monoclinic indium gallium zinc oxide InGaZnO₄ (space group #10), Li–N complex (Li_Zn–N_O), Ga and Zn ordered in rows, charge +3, spin 1/2, on the O site with 2 Ga and 2 Zn at a mean 1.99 Å, about C1 symmetry, nucleus: In with 6 O at 2.08 to 2.24 Å, 3.05 Å from the atom with the most spin | DD-PBE0 on HSE06 geometries (remark: the isotropic part lacks core polarization) | isotropic part of the ¹¹⁵In hyperfine interaction: 37.7 MHz | b(¹¹⁵In) (A∥ = a + 2b): 3.90 MHz
ferroelectric LiTaO₃, Ti interstitial (Tiᵢ) | HSE06 (remark: a lower state may be missing; the guest may have taken a host atom's site; a further charge may be stable; this method missed its lab check) | max. stable charge state q: 4 e | q_min (lowest stable charge state): 0.00 e
reaction 5 Al(N(CH3)2)3(g) + TiCpCl3(g) → TiAl2(s) + 3 AlCl(g) + 15 CH3NCH2(g) + 5/2 C2H2(g) + 15/2 H2(g) | rev-vdW-DF2 (remark: this method missed its lab check, putting depositions too far uphill) | electronic energy change of the reaction, ΔE: 31.70 eV | free energy of reaction, ΔG_r, at 200 °C and a partial pressure of 1 bar for each gas: 12.62 eV | free energy of reaction, ΔG_r, at 300 °C and a partial pressure of 1 bar for each gas: 9.28 eV | free energy of reaction, ΔG_r, at 400 °C and a partial pressure of 1 bar for each gas: 5.91 eV
reaction SnH₃(NH₂)(g) + e⁻ → SnH₂(NH₂)⁻(g) + H(g) | CCSD(T)//ωB97X-D3(BJ) (remark: not checked against measurements) | thermochemical onset at 0 K: 1.30 eV